Simulation summary

When Ta2Nb2GeSi [#99] (same cell size and shape as Ta2Zr2GeSi) is calculated with DFT (r2SCAN), the lowest zone-centre optic mode frequency (negative when imaginary) is 61.43 cm-1.
When Ba2CuZnO4 [#123] is calculated with SevenNet-l3i5 (machine-learned potential), the lowest zone-centre optic mode frequency (negative when imaginary) is 71.10 cm-1.
We ran r2SCAN+D3(BJ) on H2HgF4 [#12] (at a pressure of 6 GPa) and found that its lowest zone-centre optic mode frequency (negative when imaginary) is 114.4 cm-1.
We ran DFT-PBEsol on Ta4GaC2As [#187] and found that its lowest zone-centre optic mode frequency (negative when imaginary) is 76.38 cm-1, its phonon-induced electrical resistivity parallel to the basal plane at 300 K is 13.22 μΩ cm, its c-axis electron-phonon resistivity at 300 K is 60.93 μΩ cm, its electron-phonon coupling constant λ is 0.348 and its electronic mean free path ℓ at 300 K is 8.600 nm.
When Ag2CdGeS4 [#82] (biaxially strained by +1.5% in the (001) plane) is calculated with DFT (r2SCAN), the lowest zone-centre optic mode frequency (negative when imaginary) is 25.72 cm-1.
When Y3CuZrS7 [#186] is calculated with PET-MAD-S 1.6 (machine-learned potential), the lowest zone-centre optic mode frequency (negative when imaginary) is 21.24 cm-1.
We ran SevenNet-l3i5 (machine-learned potential) on LaYGa2 [#38] and found that its lowest zone-centre optic mode frequency (negative when imaginary) is 70.27 cm-1.
When Sn3MgSSe3 [#160] is calculated with PET-OMat-S (machine-learned potential), the lowest zone-centre optic mode frequency (negative when imaginary) is 39.50 cm-1.